MnO<sub>3</sub>Pt in R3c, No. 161 / DFT-PBEsol / net magnetization 0.00 μB per atom
Fe<sub>2</sub>MnNi<sub>3</sub> in C2/m, No. 12, -1% biaxial strain in the (100) plane / DFT-PBEsol / net magnetization 1.48 μB per atom